DFT results

We ran DD-PBE0 on HSE06 geometries on a defect pair of a Sc-on-Ga substitution and a Ca-on-Ga substitution in alpha-GaN (+1 charge state, spin-1, near-Cs symmetry) and found that its N↑ − N↓ summed over all Ca atoms is 0.08 electrons, its N↑ − N↓ summed over all Ga atoms is -0.04 electrons, its N↑ − N↓ summed over all N atoms is 1.96 electrons and its N↑ − N↓ summed over all Sc atoms is 0.00 electrons.